TlSn2I5 (I4/mcm): theory against experiment

Band gap
- calculated, DFT-HSE06: 1.94 eV
- calculated, HSE06+D3: 1.88 eV
- calculated, r2SCAN+rVV10: 1.55 eV
- expt.: 2.14 eV (indirect)

Density
- calculated, r2SCAN+rVV10: 6.06 g/cm³
- calculated, HSE06+D3: 6.45 g/cm³
- expt.: 6.1 g/cm³
- expt.: 6.05 g/cm³ (single crystal)